PBE0 run on titanium dioxide in P6_3/mmc, no. 194 finished: calculated band gap = 5.72 eV; vs measured: TiO2 (phase not stated): band gap 3.1 eV (approximate)
BEEF-vdW run on lutetium fluoride in P6_3/mmc, no. 194 finished: me* = 0.46 m₀
PET-OMat-S (machine-learned potential) run on Na2Pt4SeS5 in Cm, no. 8 finished: G_Hill = 15.37 GPa, Hill Young's modulus EH = 40.14 GPa, Poisson's ratio (Voigt–Reuss–Hill average) = 0.306, speed of sound (longitudinal, polycrystalline) = 2.834 km s⁻¹, transverse elastic wave velocity in the polycrystal = 1.499 km s⁻¹, Debye characteristic temperature from elastic data = 179.2 K
HSE06 hybrid DFT run on Ag3Pd2Sn in C2, at 7.5 GPa finished: density of states N(E) averaged over approximately EF ± 0.2 eV = 0.269 states/eV per atom
N12 run on SrCa2MoN4 in Pmn2_1, no. 31, at 2 GPa finished: atomic volume = 16.6 Å^3/atom
HSE06 hybrid DFT run on Pb3Cd2Se5 in R-3m, no. 166 finished: unit cell dimension a = 4.219 Å, c lattice constant = 51.80 Å, density = 7.744 g/cm^3, average nearest-neighbour interatomic distance = 2.967 Å, min. Se–1NN distance = 2.876 Å, largest Se–ligand distance in the first coordination shell = 3.058 Å
HSE06 hybrid DFT run on Sb4SSeTe4 in R3m, no. 160 finished: calculated band gap = 0.22 eV
MACE-MPA-0 (machine-learned potential) run on ZnPbO3 in R32, R32 order with 57% unlike pairs finished: atomic volume = 12.9 Å^3/atom
PBEsol+DMFT run on CsCuF3 in P4/mbm, no. 127 finished: calculated band gap = 5.53 eV
r2SCAN meta-GGA run on Ta5W4Mo in P4/mmm, no. 123, +3% uniaxial strain along [110], other dimensions held finished: average nearest-neighbour interatomic distance = 2.790 Å, min. W–1NN distance = 2.790 Å, largest W–ligand distance in the first coordination shell = 2.852 Å
HSE06 hybrid DFT run on TaMoC2 in P-6m2, no. 187, +6.75% shear strain between [0001] and [11-20] finished: density of states N(E) averaged over approximately EF ± 0.2 eV = 0.360 states/eV per atom, Fermi velocity averaged over the Fermi surface = 5.174 10⁵ m/s
DFT (PBEsol) run on NiCuSn in Imma, no. 74, at 4.5 GPa finished: atomic volume = 13.8 Å^3/atom
DFT (PBEsol) run on Ti2RuSi2 in P4/mbm finished: calculated band gap = 0.00 eV
PET-MAD-S 1.6 (machine-learned potential) run on PdCu4 in P4_2/m, no. 84, +2.4% biaxial strain in the (001) plane, other dimensions held finished: E_strained − E_unstrained = 11.19 meV/atom, average of the two in-plane principal stresses (tension taken as positive) = 5.881 GPa
BEEF-vdW run on Ba3CaLa2N4 in Pm, no. 6, at 1.5 GPa finished: density of states N(E) averaged over approximately EF ± 0.2 eV = 0.344 states/eV per atom
DFT-LDA run on LaMnTiPb2 in I-4m2, no. 119 (remark: not the ground state; doubtful) finished: density of states N(E) averaged over approximately EF ± 0.2 eV = 0.844 states/eV per atom, spin polarization ratio near the Fermi energy = -14.87 %, maximum local spin moment = 2.934 Bohr magnetons, MCA energy (positive for easy-axis anisotropy) = 0.442 meV/atom, uniaxial magnetocrystalline anisotropy constant Ku (positive for easy axis) = 3.076 MJ/m³, element-resolved orbital moment for the most magnetic element = 0.060 Bohr magnetons
mBEEF run on C4Se6 in P2_1/c, no. 14 finished: calculated Eg (direct) = 1.439 eV
r²SCAN+D4 run on C14H12F4At2N2 in P2_1/c, no. 14 (remark: doubtful) finished: directionally averaged hole effective mass (harmonic mean) = 4.503 m₀
r2SCAN meta-GGA run on Sc2Pd3Ag in P4mm, no. 99, +2% biaxial strain in the (001) plane, other dimensions held finished: calculated band gap = 0.00 eV
DSH run on copper(I) dicyanamide in Cmcm, no. 63, +2% uniaxial strain along [001] finished: calculated Eg (direct) = 5.364 eV
WC run on RbIn3I4 in Cmmm, no. 65 finished: atomic volume = 41.5 Å^3/atom
DFT (PBEsol) run on Ti4PbC3 in P6_3/mmc, no. 194 finished: atomic volume = 12.5 Å^3/atom
DFT (PBEsol) run on Ba2CuO3 in Immm, no. 71 finished: atomic volume = 16.6 Å^3/atom
r²SCANh run on MnZnF4 in P1 (remark: not the ground state) finished: magnetic moment per atom = 0.83 μB/atom